ωB97M-V//r2SCAN+rVV10 predicts that the reaction hexyne → C6H10(CH3)* (in which the surface's Si-C bond parts, with what it took from the surface in brackets; hexyne = 3-hexyne) on methylated a-SiO2 (SiOCH model) with 2.8 Si-CH3 and 1.4 OH per nm² (1.45 nm² supercell) (remark: r2SCAN+rVV10 missed its lab check on barriers; one patch of a glass that a learned potential made; the slab may have a lower form) has an E_TS − E_IS, with the adsorbed state as initial state (IS) of 3.79 eV and a TS energy relative to separated reactants of 3.00 eV.

RPBE//r2SCAN+rVV10 predicts that the reaction C2H2(g) → C2H2* (addition to dangling bonds; one C atom bonds to each site) at the two atoms of the upper terrace's last dimer (bare Si and bare Si) on otherwise H-covered Si(001)-2×1 with rebonded SB steps (4.73 nm² cell) (remark: r2SCAN+rVV10 missed its lab check on barriers) has a surface reaction barrier from the adsorbed reactant, E_act of -0.05 eV, a transition state energy with respect to the isolated reactants of -0.35 eV, a barrier for the reverse reaction of 2.20 eV and an overall energy barrier (largest rise from any state to a later one) of 0.00 eV.